Calculated properties

| Compound | System | Theory | Remark | Removal energy at the easiest site found, with any ligands taken from the surface [eV] |
|---|---|---|---|---|
| diamond(111), with one H on each top C atom, after replacing 4.6 H per nm² by Cl | removal of one surface atom as CCl2(g), in-plane supercell area: 0.88 nm2 | rev-vdW-DF2//r2SCAN+rVV10 | not checked against measurements; an upper bound | 9.90 |
| H-saturated Ge(111) (one H bonded to each top Ge atom) after 0.8 HF per nm² have been adsorbed | removal of one surface atom as GeF(g), in-plane supercell area: 1.25 nm2 | rev-vdW-DF2//r2SCAN+rVV10 | not checked against measurements; a rebuilt layer, which a real surface needn't reach; an upper bound | 4.14 |
| C54-TiSi2(001), restructured from the clean surface, after adsorbing 5.1 I per nm² | removal of one surface atom as TiI(g), in-plane supercell area: 1.57 nm2 | rev-vdW-DF2//r2SCAN+rVV10 | not checked against measurements; a rebuilt layer, which a real surface needn't reach; an upper bound | 6.49 |